First-principles data

## adsorbate-free W(110), surface W atom (bonded to H and 10 W; level with the adsorbate-free surface's top heavy atom; one of 3 alike) beside reacted HF (split into F (on W) and H (on W)), at a coverage of 0.88/nm²
r2SCAN on r2SCAN+rVV10 geometries results
remark: other products may be lower
W Bader charge (ground state): 0.07 e
atoms-in-molecules (AIM) charge on W with the core vacancy present and its charge counted: -0.50 e
difference between the highest and lowest initial-state W 4f7/2 shifts of like atoms: 0.07 eV